At the transition-state theory on r2SCAN+rVV10 level, the reaction Mo(C6H6)2 → C12H11Mo* + H* (by C-H scission) at a full inhibitor layer of butanethiol (bound by BuSH → C4H9S* + ½ H2; 6.1 per nm²), less one molecule per cell, on bare W(110) surface (supercell area 1.48 nm², p_gas = 10 Pa) (remark: not checked against measurements; a structure isn't fully relaxed; assumes that the H is carried off; from a constrained structure, not a true saddle; the inhibitors move aside, over an unknown barrier; the reference layer relaxed to a lower form; the top may be a constrained point on the way into the layer; with estimated vibrations) shows a log10 of the net rate per site in s⁻¹, ignoring competing reactions (150 °C) of -11.9, a log10 of the net rate per site in s⁻¹, ignoring competing reactions (250 °C) of -9.7 and a log10 of the net rate per site in s⁻¹, ignoring competing reactions (350 °C) of -8.2.

At the r2SCAN+rVV10 level, tetrakis(dimethylamido)hafnium adsorbed on a full inhibitor layer of 1-octanethiol (bound by OctSH → C8H17S* + ½ H2; 5.7 per nm²) on bare Ru(0001) surface (slab cell with a surface area of 1.57 nm²) (remark: not checked against measurements) shows a molecular adsorption energy (negative if bound) of -0.50 eV.

At the transition-state theory on HSE06-D3(BJ)//r2SCAN+rVV10 level, the reaction O-H* + HfCp(NMe2)3 → O-Hf(C5H5)(NMe2)2* + HNMe2 (HfCp(NMe2)3 = (cyclopentadienyl)tris(dimethylamido)hafnium) at a full inhibitor layer of acetic acid (bound by AcOH + OH* → C2H3O2* + H2O; 6.7 per nm²), less one molecule per cell, on amorphous HfO2 with 6.7 OH per nm² (1.19 nm² cell, gas at 10 Pa) (remark: not checked against measurements; a surface atom is drawn up, over an unknown barrier; from a constrained structure, not a true saddle; one patch of a glass that a learned potential made; other bonds change too; the inhibitors move aside, over an unknown barrier; the separated products may be too high; the top may be a constrained point on the way into the layer; with estimated vibrations) shows a log10 of the net rate per site in s⁻¹, ignoring competing reactions (150 °C) of -23.9, a log10 of the net rate per site in s⁻¹, ignoring competing reactions (250 °C) of -20.7 and a log10 of the net rate per site in s⁻¹, ignoring competing reactions (350 °C) of -18.5.

According to transition-state theory on ωB97M-V//r2SCAN+rVV10, the reaction N-H* + CCTBA → N-Co2(CO)6(C6H10·H)* (with further changes of bonds; CCTBA = dicobalt hexacarbonyl tert-butylacetylene) on NH2/NH-terminated amorphous Si3N4 (4.3 NH2/nm², 4.3 NH/nm²) (supercell area 1.16 nm², p_gas = 10 Pa) (remark: r2SCAN+rVV10 missed its lab check on sticking probabilities; a higher saddle may lie on the way; a lower path may exist; a lower, reacted state exists; its edge-sharing tetrahedra may be unusually reactive; its electronic state is in doubt; one patch of a glass that a learned potential made; the slab has a lower form; with estimated vibrations) has a log10 of the rate constant of the reaction from the adsorbed state in s⁻¹ (250 °C) of -6.8.

At the optB88-vdW//r2SCAN+rVV10 level, H2O adsorbed on a full inhibitor layer of 1,3-dimethylimidazol-2-ylidene (bound by IMe → C5H7N2* + ½ H2; 3.4 per nm²) on bare Cu(111) surface (slab cell with a surface area of 1.48 nm²) (remark: r2SCAN+rVV10 missed its lab check on layers' densities and losses) shows a molecular adsorption energy (negative if bound) of -0.47 eV.

At the transition-state theory on rev-vdW-DF2//r2SCAN+rVV10 level, the reaction Ru(C6H6)(chd) → C12H13Ru* + H* (by C-H scission; Ru(C6H6)(chd) = (benzene)(1,3-cyclohexadiene)ruthenium) on O-terminated TiN(111) with 1 ML O on the sites of the next N layer and H on 1/3 of the O atoms (supercell area 0.93 nm², p_gas = 10 Pa) (remark: this method missed its lab check on sticking probabilities; a higher saddle may lie on the way; a structure isn't fully relaxed; other bonds change too; with estimated vibrations) shows a log10 of the rate constant of the reaction from the adsorbed state in s⁻¹ (250 °C) of -13.2.

At the transition-state theory on HSE06-D3(BJ)//r2SCAN+rVV10 level, the reaction Ru(tmm)(CO)3 → Ru(tmm)(CO)2* + CO (Ru(tmm)(CO)3 = tricarbonyl(trimethylenemethane)ruthenium) at a full inhibitor layer of (dimethylamino)trimethylsilane (bound by SiMe3(NMe2) + H* → SiC3H9* + C2H7N; 2.5 per nm²) on hydroxylated α-cristobalite SiO2(101) (4.9 single silanols/nm²) (supercell area 1.63 nm², p_gas = 10 Pa) (remark: not checked against measurements; with estimated vibrations) shows a log10 of the net rate per site in s⁻¹, ignoring competing reactions (150 °C) of -26.8, a log10 of the net rate per site in s⁻¹, ignoring competing reactions (250 °C) of -21.7 and a log10 of the net rate per site in s⁻¹, ignoring competing reactions (350 °C) of -18.2.

At the transition-state theory on r2SCAN+rVV10 level, the reaction Si-H* + RuCp2 → Si-Ru(C5H5)* + CpH (RuCp2 = bis(cyclopentadienyl)ruthenium) on Si(100)-(2×1) surface with one NH2 and one H per dimer and all NH2 groups aligned on one side of the row (supercell area 1.18 nm², p_gas = 10 Pa) (remark: this method missed its lab check on sticking probabilities) shows a log10 of the net rate per site in s⁻¹, ignoring competing reactions (150 °C) of -18.5, a log10 of the net rate per site in s⁻¹, ignoring competing reactions (250 °C) of -14.8, a log10 of the net rate per site in s⁻¹, ignoring competing reactions (350 °C) of -12.2 and a log10 of the net rate per site in s⁻¹, ignoring competing reactions (450 °C) of -10.4.

At the transition-state theory on HSE06-D3(BJ)//r2SCAN+rVV10 level, the reaction MoOF3* + H2 → MoHOF2* + HF on amorphous Al2O3 with 7.2 OH per nm², carrying the product of O-H* + MoOF4 → O-MoOF3* + HF (1.11 nm² cell, gas at 10 Pa) (remark: not checked against measurements; a lower path may exist; one patch of a glass that a learned potential made; the slab has a lower form) shows a Arrhenius activation energy of the reaction from the adsorbed state (250 °C) of 1.30 eV, a log10 of the rate constant of the reaction from the adsorbed state in s⁻¹ (250 °C) of -1.9, a log10 of the reverse rate constant in s⁻¹ (250 °C) of 9.8 and a log10 of the reaction probability per collision (250 °C) of -14.9.